Simulation summary

- InGaZnO4 quenched into the amorphous state at 270 K ps⁻¹, O atom (bonded to 2 In and 1 Zn; 3.69 Å from the defect) at an O vacancy (charge 0; the missing O was bonded to 2 In and 1 Ga; nearest metals In at 1.0 Å, In at 2.2 Å, Ga at 2.9 Å, Ga at 3.4 Å and Zn at 3.7 Å): r²SCAN (remark: not checked against measurements; a learned potential made the glass; the structure isn't a minimum in HSE06; with the core hole its sign may differ) O 1s BE shift (initial state only) vs. mean O BE of the defect-free film -0.44 eV, initial-state O 1s core-level shift (CLS) from the same atom's binding energy in the pristine structure -0.06 eV